Computed values

| crystal | case | method | remark | isotropic hyperfine parameter a(⁶⁹Ga) [MHz] | ⁶⁹Ga anisotropic hyperfine parameter b (A∥ = a + 2b) [MHz] |
|---|---|---|---|---|---|
| GaN | Ga-site Mo, charge +1, spin 1, about C3v symmetry, nucleus: Ga with 4 N at 1.93 to 1.98 Å, 3.24 Å from the atom with the most spin, mean of 6 alike | r2SCAN on HSE06 geometries | the isotropic part lacks core polarization; in a test radical the isotropic part was over 25% off the all-electron value | 50.3 | 2.58 |